Computed values

amorphous InGaZnO4 (cooled at 3 K/ps), O atom (bonded to 1 In, 1 Ga and 1 Zn; to 1 Ga and 3 Zn without the defect; 1.67 Å from the defect) at interstitial H (charge -1; as a hydroxyl; nearest metals Ga at 2.4 Å, Zn at 2.5 Å, Ga at 2.5 Å, Zn at 2.7 Å and Zn at 2.8 Å)
functional: DFT-r2SCAN
remark: not checked against measurements; a learned potential made the glass; it may ionize in a larger cell; metals trap two of the electrons, and in HSE06 such forms are almost never as stable as charge +1; includes a lasting rearrangement of the glass; without the cell's charged background, about 0.2 eV higher per unit of positive charge; with the core hole its sign may differ
initial-state O 1s binding energy relative to the average for oxygen in the defect-free film: -0.38 eV
initial-state O 1s core-level shift (CLS) from the same atom's binding energy in the pristine structure: -0.67 eV